{"formula": "ITZO glass (In:Zn:Sn = 45:36:19)", "xc": "r²SCAN+rVV10", "remark": "a learned potential made the glass; this method failed its lab check; its conductivities tend to be low", "Allen-Feldman thermal conductivity (100 K) [W/(m K)]": 0.451, "Allen-Feldman thermal conductivity (150 K) [W/(m K)]": 0.589, "Allen-Feldman thermal conductivity (200 K) [W/(m K)]": 0.684, "Allen-Feldman thermal conductivity (250 K) [W/(m K)]": 0.748, "Allen-Feldman thermal conductivity (400 K) [W/(m K)]": 0.844, "Allen-Feldman thermal conductivity (500 K) [W/(m K)]": 0.872}
{"formula": "amorphous Sb33As29S38", "xc": "r²SCAN+rVV10", "remark": "a learned potential made the glass; this method failed its lab check; its conductivities tend to be low", "Allen-Feldman thermal conductivity (100 K) [W/(m K)]": 0.141, "Allen-Feldman thermal conductivity (150 K) [W/(m K)]": 0.153, "Allen-Feldman thermal conductivity (200 K) [W/(m K)]": 0.158, "Allen-Feldman thermal conductivity (250 K) [W/(m K)]": 0.161, "Allen-Feldman thermal conductivity (400 K) [W/(m K)]": 0.165, "Allen-Feldman thermal conductivity (500 K) [W/(m K)]": 0.166}
{"formula": "amorphous Hf0.66Al0.34O1.83", "xc": "r²SCAN+rVV10", "remark": "a learned potential made the glass; this method failed its lab check; its conductivities tend to be low", "Allen-Feldman thermal conductivity (100 K) [W/(m K)]": 0.374, "Allen-Feldman thermal conductivity (150 K) [W/(m K)]": 0.540, "Allen-Feldman thermal conductivity (200 K) [W/(m K)]": 0.675, "Allen-Feldman thermal conductivity (250 K) [W/(m K)]": 0.776, "Allen-Feldman thermal conductivity (400 K) [W/(m K)]": 0.947, "Allen-Feldman thermal conductivity (500 K) [W/(m K)]": 1.00}
{"formula": "amorphous Si0.78Mg0.22OxNy (N/(N+O) = 0.78)", "xc": "r²SCAN+rVV10", "remark": "a learned potential made the glass; this method failed its lab check; its conductivities tend to be low", "Allen-Feldman thermal conductivity (100 K) [W/(m K)]": 0.487, "Allen-Feldman thermal conductivity (150 K) [W/(m K)]": 0.779, "Allen-Feldman thermal conductivity (200 K) [W/(m K)]": 1.00, "Allen-Feldman thermal conductivity (250 K) [W/(m K)]": 1.17, "Allen-Feldman thermal conductivity (400 K) [W/(m K)]": 1.45, "Allen-Feldman thermal conductivity (500 K) [W/(m K)]": 1.55}